Formula & Space group & System & Functional & Remark & Upper cutoff frequency for 50% of the cumulative phonon thermal conductivity [THz] & Phonon MFP Λ at κ_cum/κL = 50% [nm] \\
\hline
AlSb & F-43m & interstitial Cu, charge +1, no free-carrier scattering, 1e20 defects/cm³, 300 K, relaxation-time approximation & PBEsol (partly with r2SCAN force constants) + T-matrix and Boltzmann transport & the same calculation in r2SCAN missed its lab check on dopants that give free carriers; the defect's scattering is probably a little low; rough, as an atom is too loosely held to be harmonic & 1.0 & 600 \\
beta-Ga2O3 & No. 12 & Zn at an interstitial site, charge state +2, free-carrier scattering neglected, defect concentration 1 × 10²⁰ cm⁻³, T = 300 K, RTA & r2SCAN + T-matrix and Boltzmann transport & this method missed its lab check on dopants that give free carriers; the defect's scattering is probably a little low & 1.8 & 88 \\
4H-SiC & No. 186 & C-site Ca, 4H, C(h) site, q = +2, Ca off-site after relaxation, no phonon-carrier scattering, n_def = 1e20 cm⁻³, T = 300 K, RTA & r2SCAN + T-matrix and Boltzmann transport & this method missed its lab check on dopants that give free carriers; the defect's scattering is probably a little low; may not be converged in the phonon mesh; rough, as its electronic state depends on the k-points & 2.1 & 2000 \\
InP & - & In-site As, charge state +1, 1 unpaired electron, free-carrier scattering neglected, defect concentration 1 × 10²⁰ cm⁻³, T = 300 K, RTA & r2SCAN + T-matrix and Boltzmann transport & this method missed its lab check on dopants that give free carriers; the defect's scattering is probably a little low; leaves out scattering by the defect's spin or reorientation & 0.97 & 280 \\
wurtzite GaN & P63mc & B on N's site, charge -1, 1 unpaired electron, no free-carrier scattering, 1e20 defects/cm³, 300 K, relaxation-time approximation & r2SCAN + T-matrix and Boltzmann transport & this method missed its lab check on dopants that give free carriers; the defect's scattering is probably a little low; leaves out scattering by the defect's spin or reorientation; the change in the bonds probably reaches beyond the atoms calculated & 2.7 & 150 \\
MgO & - & Al at an interstitial site, charge state +1, free-carrier scattering neglected, defect concentration 1 × 10²⁰ cm⁻³, T = 300 K, RTA & PBEsol (partly with r2SCAN force constants) + T-matrix and Boltzmann transport & the same calculation in r2SCAN missed its lab check on dopants that give free carriers; the defect's scattering is probably a little low & 5.3 & 18 \\
alpha-Al2O3 & No. 167 & Fe at an interstitial site, 300 K, defect conc. 1E20/cm3, q = +1, 3 unpaired e⁻, relaxation-time approx., excl. free-carrier scattering & HSE06 (partly with r2SCAN force constants) + T-matrix and Boltzmann transport & the same calculation in r2SCAN missed its lab check on dopants that give free carriers; the defect's scattering is probably a little low; leaves out scattering by the defect's spin or reorientation & 3.9 & 49 \\
BN & No. 216 & Ti at an interstitial site, charge state 0, defect concentration 1×10²⁰ cm⁻³, T = 300 K, within the RTA & r2SCAN + T-matrix and Boltzmann transport & this method missed its lab check & 4.8 & 570 \\
diamond cubic Si & Fd-3m & interstitial Cu, neutral, 1 unpaired electron, 1e20 defects/cm³, 300 K, relaxation-time approximation & PBEsol (partly with r2SCAN force constants) + T-matrix and Boltzmann transport & the same calculation in r2SCAN missed its lab check; leaves out scattering by the defect's spin or reorientation; sensitive to a small gap between the defect's levels & 2.4 & 250 \\
ZnO & - & C at an interstitial site, charge state +1, 1 unpaired electron, free-carrier scattering neglected, defect concentration 1 × 10²⁰ cm⁻³, T = 300 K, RTA & r2SCAN + T-matrix and Boltzmann transport & this method missed its lab check on dopants that give free carriers; the defect's scattering is probably a little low; leaves out scattering by the defect's spin or reorientation; rough, as an atom is too loosely held to be harmonic & 1.8 & 100 \\
bixbyite In2O3 & No. 206 & In-site Ba, 1 × 10²⁰ cm⁻³ defects in the -1 charge state on S6 indium sites, relaxation time approximation at 300 K, excluding phonon scattering by free carriers & r2SCAN + T-matrix and Boltzmann transport & this method missed its lab check on dopants that give free carriers; the defect's scattering is probably a little low & 1.5 & 110 \\
rutile SnO2 & - & Sn-site Fe, 300 K, defect conc. 1E20/cm3, q = -1, 5 unpaired e⁻, relaxation-time approx., excl. free-carrier scattering & r2SCAN + T-matrix and Boltzmann transport & this method missed its lab check on dopants that give free carriers; the defect's scattering is probably a little low; leaves out scattering by the defect's spin or reorientation & 2.9 & 77 \\
beta-Si3N4 & P63/m & Ga on Si's site, neutral, 1 unpaired electron, 1e20 defects/cm³, 300 K, relaxation-time approximation & HSE06 (partly with r2SCAN force constants) + T-matrix and Boltzmann transport & the same calculation in r2SCAN missed its lab check; leaves out scattering by the defect's spin or reorientation; may not be converged in the phonon mesh; this method makes the pure crystal's conductivity far too high & 2.7 & 460 \\
monoclinic HfO2 & P21/c & Au on Hf's site, charge -3, Au relaxed off the site, like an interstitial beside a vacancy, no free-carrier scattering, 1e20 defects/cm³, 300 K, relaxation-time approximation & HSE06 (partly with r2SCAN force constants) + T-matrix and Boltzmann transport & the same calculation in r2SCAN missed its lab check on dopants that give free carriers; the defect's scattering is probably a little low; the host's anharmonic force constants fit less well than usual & 2.3 & 17 \\